DFT results

When Ba₅Dy₈Zn₄O₂₁ in No. 87 is calculated with r2SCAN, the vibrational free energy (50 K) is 50 meV/atom, the vibrational free energy (100 K) is 48 meV/atom, the vibrational free energy (200 K) is 35 meV/atom, the vibrational free energy (298 K) is 13 meV/atom, the vibrational free energy (600 K) is -93 meV/atom and the vibrational free energy (1000 K) is -291 meV/atom.
We ran r2SCAN on Sr₂ZnO₃ in No. 62 and found that its vibrational free energy (50 K) is 48 meV/atom, its vibrational free energy (100 K) is 46 meV/atom, its vibrational free energy (200 K) is 33 meV/atom, its vibrational free energy (298 K) is 12 meV/atom, its vibrational free energy (600 K) is -94 meV/atom and its vibrational free energy (1000 K) is -293 meV/atom.
When MgGaRhO₄ in No. 74 is calculated with r2SCAN, the vibrational free energy (50 K) is 75 meV/atom, the vibrational free energy (100 K) is 75 meV/atom, the vibrational free energy (200 K) is 69 meV/atom, the vibrational free energy (298 K) is 57 meV/atom, the vibrational free energy (600 K) is -15 meV/atom and the vibrational free energy (1000 K) is -165 meV/atom.
We ran r2SCAN on Ba₃SrSn₂ in No. 72 and found that its vibrational free energy (50 K) is 11 meV/atom, its vibrational free energy (100 K) is 1 meV/atom, its vibrational free energy (200 K) is -36 meV/atom, its vibrational free energy (298 K) is -85 meV/atom, its vibrational free energy (600 K) is -281 meV/atom and its vibrational free energy (1000 K) is -600 meV/atom.
When C18H16MnN5O4 in P-1 is calculated with r2SCAN+rVV10, the vibrational free energy (50 K) is 204 meV/atom, the vibrational free energy (100 K) is 203 meV/atom, the vibrational free energy (200 K) is 198 meV/atom, the vibrational free energy (298 K) is 190 meV/atom, the vibrational free energy (600 K) is 146 meV/atom and the vibrational free energy (1000 K) is 51 meV/atom.
We ran r2SCAN on LaRh₃B₂ in No. 191 and found that its vibrational free energy (50 K) is 43 meV/atom, its vibrational free energy (100 K) is 40 meV/atom, its vibrational free energy (200 K) is 24 meV/atom, its vibrational free energy (298 K) is -2 meV/atom, its vibrational free energy (600 K) is -120 meV/atom and its vibrational free energy (1000 K) is -335 meV/atom.
We ran r2SCAN+rVV10 on Ca₂SiSe₄ in No. 40 and found that its vibrational free energy (50 K) is 32 meV/atom, its vibrational free energy (100 K) is 27 meV/atom, its vibrational free energy (200 K) is 5 meV/atom, its vibrational free energy (298 K) is -27 meV/atom, its vibrational free energy (600 K) is -167 meV/atom and its vibrational free energy (1000 K) is -412 meV/atom.
We ran r2SCAN+U on BiNi₂FeO₆ in No. 146 and found that its vibrational free energy (50 K) is 63 meV/atom, its vibrational free energy (100 K) is 62 meV/atom, its vibrational free energy (200 K) is 54 meV/atom, its vibrational free energy (298 K) is 38 meV/atom, its vibrational free energy (600 K) is -47 meV/atom and its vibrational free energy (1000 K) is -215 meV/atom.
We ran r2SCAN+rVV10 on In₅Bi₃ in No. 140 and found that its vibrational free energy (50 K) is 7 meV/atom, its vibrational free energy (100 K) is -6 meV/atom, its vibrational free energy (200 K) is -50 meV/atom, its vibrational free energy (298 K) is -106 meV/atom, its vibrational free energy (600 K) is -322 meV/atom and its vibrational free energy (1000 K) is -668 meV/atom.
We ran r2SCAN+rVV10 on BaGa₂As₂ in No. 14 and found that its vibrational free energy (50 K) is 25 meV/atom, its vibrational free energy (100 K) is 20 meV/atom, its vibrational free energy (200 K) is -3 meV/atom, its vibrational free energy (298 K) is -38 meV/atom, its vibrational free energy (600 K) is -187 meV/atom and its vibrational free energy (1000 K) is -445 meV/atom.
When Ag2Cr2RhS6 in C2/m is calculated with r2SCAN, the vibrational free energy (50 K) is 40 meV/atom, the vibrational free energy (100 K) is 37 meV/atom, the vibrational free energy (200 K) is 20 meV/atom, the vibrational free energy (298 K) is -6 meV/atom, the vibrational free energy (600 K) is -128 meV/atom and the vibrational free energy (1000 K) is -348 meV/atom.
We ran r2SCAN on Ca₂ZnPN in No. 11 and found that its vibrational free energy (50 K) is 45 meV/atom, its vibrational free energy (100 K) is 43 meV/atom, its vibrational free energy (200 K) is 30 meV/atom, its vibrational free energy (298 K) is 7 meV/atom, its vibrational free energy (600 K) is -102 meV/atom and its vibrational free energy (1000 K) is -305 meV/atom.
When Mg₁₄NiVO₁₆ in No. 123 is calculated with r2SCAN+U, the vibrational free energy (50 K) is 73 meV/atom, the vibrational free energy (100 K) is 73 meV/atom, the vibrational free energy (200 K) is 68 meV/atom, the vibrational free energy (298 K) is 57 meV/atom, the vibrational free energy (600 K) is -11 meV/atom and the vibrational free energy (1000 K) is -158 meV/atom.
We ran r2SCAN on YAg₃Sc₂Se₆ in No. 12 and found that its vibrational free energy (50 K) is 20 meV/atom, its vibrational free energy (100 K) is 12 meV/atom, its vibrational free energy (200 K) is -17 meV/atom, its vibrational free energy (298 K) is -58 meV/atom, its vibrational free energy (600 K) is -227 meV/atom and its vibrational free energy (1000 K) is -511 meV/atom.
We ran r2SCAN on kotulskite (PdTe) and found that its vibrational free energy (50 K) is 17 meV/atom, its vibrational free energy (100 K) is 10 meV/atom, its vibrational free energy (200 K) is -19 meV/atom, its vibrational free energy (298 K) is -61 meV/atom, its vibrational free energy (600 K) is -232 meV/atom and its vibrational free energy (1000 K) is -519 meV/atom.
We ran r2SCAN on Ba2ReO5 in Pnma and found that its vibrational free energy (50 K) is 54 meV/atom, its vibrational free energy (100 K) is 51 meV/atom, its vibrational free energy (200 K) is 36 meV/atom, its vibrational free energy (298 K) is 13 meV/atom, its vibrational free energy (600 K) is -97 meV/atom and its vibrational free energy (1000 K) is -299 meV/atom.
When BaTb₂O₄ in No. 62 is calculated with r2SCAN, the vibrational free energy (50 K) is 48 meV/atom, the vibrational free energy (100 K) is 46 meV/atom, the vibrational free energy (200 K) is 33 meV/atom, the vibrational free energy (298 K) is 10 meV/atom, the vibrational free energy (600 K) is -97 meV/atom and the vibrational free energy (1000 K) is -298 meV/atom.
We ran r2SCAN on Ba₃MgPt₂O₉ in No. 194 and found that its vibrational free energy (50 K) is 55 meV/atom, its vibrational free energy (100 K) is 52 meV/atom, its vibrational free energy (200 K) is 39 meV/atom, its vibrational free energy (298 K) is 18 meV/atom, its vibrational free energy (600 K) is -86 meV/atom and its vibrational free energy (1000 K) is -280 meV/atom.
We ran r2SCAN on Sr₅Nb₄O₁₅ in No. 165 and found that its vibrational free energy (50 K) is 60 meV/atom, its vibrational free energy (100 K) is 58 meV/atom, its vibrational free energy (200 K) is 47 meV/atom, its vibrational free energy (298 K) is 27 meV/atom, its vibrational free energy (600 K) is -69 meV/atom and its vibrational free energy (1000 K) is -253 meV/atom.
When Mg2SiO4 in Fddd is calculated with r2SCAN, the vibrational free energy (50 K) is 84 meV/atom, the vibrational free energy (100 K) is 83 meV/atom, the vibrational free energy (200 K) is 76 meV/atom, the vibrational free energy (298 K) is 63 meV/atom, the vibrational free energy (600 K) is -9 meV/atom and the vibrational free energy (1000 K) is -158 meV/atom.
We ran r2SCAN on Ag6(PF6)F6 in R-3 and found that its vibrational free energy (50 K) is 43 meV/atom, its vibrational free energy (100 K) is 37 meV/atom, its vibrational free energy (200 K) is 15 meV/atom, its vibrational free energy (298 K) is -17 meV/atom, its vibrational free energy (600 K) is -153 meV/atom and its vibrational free energy (1000 K) is -391 meV/atom.
We ran r2SCAN on Na3OsH7 in P42/mnm and found that its vibrational free energy (50 K) is 141 meV/atom, its vibrational free energy (100 K) is 139 meV/atom, its vibrational free energy (200 K) is 130 meV/atom, its vibrational free energy (298 K) is 116 meV/atom, its vibrational free energy (600 K) is 47 meV/atom and its vibrational free energy (1000 K) is -89 meV/atom.
We ran r2SCAN on La₂Cu₂O₂TeS in No. 99 and found that its vibrational free energy (50 K) is 34 meV/atom, its vibrational free energy (100 K) is 29 meV/atom, its vibrational free energy (200 K) is 9 meV/atom, its vibrational free energy (298 K) is -22 meV/atom, its vibrational free energy (600 K) is -159 meV/atom and its vibrational free energy (1000 K) is -399 meV/atom.
We ran r2SCAN on Sr₂YMnS₅ in No. 36 and found that its vibrational free energy (50 K) is 32 meV/atom, its vibrational free energy (100 K) is 28 meV/atom, its vibrational free energy (200 K) is 9 meV/atom, its vibrational free energy (298 K) is -21 meV/atom, its vibrational free energy (600 K) is -155 meV/atom and its vibrational free energy (1000 K) is -391 meV/atom.